Computed values

O vacancy near the interface of the (001) face of monoclinic HfO2 on amorphous SiO2, 0.6 Å into the amorphous SiO2 from interface 1, at a site bonded to 1 Hf + 1 Si by HSE06 (remark: one site in one model; a metastable level; this method missed its lab check; includes rebonding) -> VBM-referenced vertical level of monoclinic HfO2, charge 0 to +1 1.51 eV, energy gained by relaxing the defect in charge state +1 from the geometry of charge state 0 1.88 eV, configuration coordinate displacement ΔQ for the +1/0 transition 12.8 amu^½ Å